At the DFT (r2SCAN) level, a neutral Se vacancy (V_Se) in CsLiSeO4 (F-43m) (56-atom cell) (remark: doubtful: the cell's symmetry or starting geometry may have kept it from a lower structure) shows an average outward displacement of the defect's nearest neighbors of -0.352 Å and a largest host-atom relaxation distance of 0.352 Å.